Calculated properties

amorphous silicon boron aluminum oxynitride (Si₀.₆₇B₀.₁₉Al₀.₁₄O₀.₅₆₅N₀.₈₄₇) by r²SCAN (remark: a learned potential made the glass) => εs 6.46
amorphous Fe82B10Ni8 by r²SCAN (remark: a learned potential made the glass) => volumetric mass density 7.596 g/cm³, average CN 12.5, mean bond distance 2.525 Å, formation energy E_f 0.0706 eV/atom
amorphous Ge30P10Se42Te18 by r2SCAN with HSE06's shift (remark: a learned potential made the glass) => n(1550 nm) 3.229
amorphous Si₀.₆₉Zr₀.₂₄B₀.₀₇O₁.₉₇ by r2SCAN with HSE06's shift (remark: a learned potential made the glass) => theoretical Tauc band gap 5.96 eV, n(633 nm) 1.599
amorphous Zr₀.₅Ti₀.₃₃Bi₀.₁₇O₁.₉₂ by r2SCAN with HSE06's shift (remark: a learned potential made the glass) => theoretical Tauc band gap 4.02 eV, n(633 nm) 2.303
amorphous Ge17Ag10S73 by r2SCAN with HSE06's shift (remark: a learned potential made the glass) => n(1550 nm) 2.361
amorphous silicon zirconium oxynitride (Si₀.₈₇Zr₀.₁₃O₀.₆₆₉N₀.₈₈₇) by r2SCAN with HSE06's shift (remark: a learned potential made the glass) => theoretical Tauc band gap 3.62 eV, n(633 nm) 1.949
amorphous Se₀.₅₅Te₀.₂₈Ge₀.₁₇ by r2SCAN with HSE06's shift (remark: a learned potential made the glass; this method failed a lab check: Tauc gap, between like materials) => theoretical Tauc band gap 1.18 eV
amorphous Hf₀.₇₇La₀.₁₈Si₀.₀₅O₁.₉₁ by r2SCAN+rVV10 (remark: a learned potential made the glass) => volumetric mass density 8.598 g/cm³, Young's modulus 129 GPa, cation coordination number (mean) 6.38, mean bond distance 2.167 Å, formation energy E_f -3.72 eV/atom
amorphous Zr₀.₆₁Ti₀.₃₉Ox by r2SCAN with HSE06's shift (remark: a learned potential made the glass) => theoretical Tauc band gap 4.30 eV, n(633 nm) 2.279
glassy Si–As–Te–Se (11.5 at.% Si, 24 at.% As, 27.7 at.% Te and 36.8 at.% Se) by a learned potential => volumetric mass density 4.337 g/cm³, number density of atoms 30.50 atoms/nm³, mean coordination number (MCN) 2.499
amorphous Al₀.₄₅Si₀.₃Y₀.₂₅O₁.₆₅ by r2SCAN with HSE06's shift (remark: a learned potential made the glass) => theoretical Tauc band gap 6.31 eV, n(633 nm) 1.690
amorphous Nb62Bi38 oxide by r2SCAN+rVV10 (remark: a learned potential made the glass) => volumetric mass density 6.074 g/cm³, Young's modulus 64.1 GPa, cation coordination number (mean) 5.80, mean bond distance 2.123 Å, formation energy E_f -2.41 eV/atom
amorphous aluminum silicon yttrium oxynitride (Al₀.₆₁Si₀.₂₂Y₀.₁₇O₀.₆₄₄N₀.₆₄₄) by r2SCAN with HSE06's shift (remark: a learned potential made the glass) => theoretical Tauc band gap 4.49 eV, n(633 nm) 1.929
amorphous Si₀.₅B₀.₃₈P₀.₁₂O₁.₈₇ by r²SCAN (remark: a learned potential made the glass) => εs 3.74
amorphous As50P8Se42 by r2SCAN+rVV10 (remark: a learned potential made the glass) => volumetric mass density 4.400 g/cm³, Young's modulus 19.0 GPa, average CN 2.59, mean bond distance 2.427 Å, formation energy E_f 0.0261 eV/atom
amorphous Ga30As15Se55 by r2SCAN with HSE06's shift (remark: a learned potential made the glass) => n(1550 nm) 2.671
amorphous silicon lanthanum oxynitride (Si₀.₈₆La₀.₁₄O₀.₅₂₆N₀.₉₃₆) by r2SCAN with HSE06's shift (remark: a learned potential made the glass) => n(633 nm) 1.948
amorphous silicon aluminum calcium oxynitride (Si₀.₆₉Al₀.₂₄Ca₀.₀₇O₀.₇₂₄N₀.₇₂₄) by r2SCAN+rVV10 (remark: a learned potential made the glass) => volumetric mass density 2.869 g/cm³, Young's modulus 155 GPa, cation coordination number (mean) 4.17, mean bond distance 1.803 Å, formation energy E_f -2.04 eV/atom
amorphous Y₀.₄Si₀.₃₉B₀.₁₃Al₀.₀₈O₁.₇ by r2SCAN with HSE06's shift (remark: a learned potential made the glass) => theoretical Tauc band gap 6.30 eV, n(633 nm) 1.720
amorphous Zr50Hf42La8 oxide by r2SCAN+rVV10 (remark: a learned potential made the glass) => volumetric mass density 7.221 g/cm³, Young's modulus 132 GPa, cation coordination number (mean) 6.55, mean bond distance 2.156 Å, formation energy E_f -3.70 eV/atom
amorphous Ge₀.₄₇Se₀.₃Si₀.₂₃ by r²SCAN (remark: a learned potential made the glass) => εs 14.6
amorphous boron silicon yttrium oxynitride (B₀.₃₇Si₀.₃₂Y₀.₃₁O₀.₆₆₄N₀.₆₆₄) by r2SCAN with HSE06's shift (remark: a learned potential made the glass) => theoretical Tauc band gap 4.54 eV, n(633 nm) 1.926
amorphous hafnium zirconium oxide (Hf₀.₈₇Zr₀.₁₃O₂) by r2SCAN with HSE06's shift (remark: a learned potential made the glass) => theoretical Tauc band gap 5.29 eV, n(633 nm) 2.108